Simulation summary

ordered Sr0.375Ca0.625 (#139) was studied in GGA-PBE, where its bulk modulus equals 15 GPa. Sr2HfSnO6 (#12) was studied in MACE-MPA-0 (machine-learned potential), where its bulk modulus equals 150 GPa. Within MACE-MPA-0 (machine-learned potential), ordered Hg0.375Zn0.625Se (#6) is found to have a bulk modulus of 49 GPa. Ga2AlPAs2 (#156) was studied in GGA-PBE, where its bulk modulus equals 68 GPa. Within SevenNet-l3i5 (machine-learned potential), Ga3Al2InN6 (#157) is found to have a bulk modulus of 167 GPa. Within PET-MAD-S 1.6 (machine-learned potential), Ti3S4 (#176) is found to have a bulk modulus of 71 GPa. Within PET-OMat-S+D3(BJ) (machine-learned potential), MoSeTe (#186) is found to have a bulk modulus of 57 GPa. Within SevenNet-0 (machine-learned potential), Zn4S3O (#215) is found to have a bulk modulus of 70 GPa. Ni3PtGeSi3 (#6) was studied in SevenNet-0 (machine-learned potential), where its bulk modulus equals 149 GPa. Cd2HgZn2SeS4 (Cm) was studied in Stillinger-Weber (force field), where its bulk modulus equals 70 GPa. Within SevenNet-0 (machine-learned potential), ordered Ga0.2Al0.8P (#82) is found to have a bulk modulus of 82 GPa. Within MEAM (force field), CoCu (#10) is found to have a bulk modulus of 180 GPa. Pt3Au (#221) was studied in GGA-PBEsol, where its bulk modulus equals 261 GPa. Zn2SO (#115) was studied in GGA-PBE, where its bulk modulus equals 93 GPa. Within PET-MAD-S 1.6 (machine-learned potential), Ta2Ga3 (P4/m) is found to have a bulk modulus of 136 GPa. Li3Cu (#221) was studied in GGA-PBEsol, where its bulk modulus equals 28 GPa.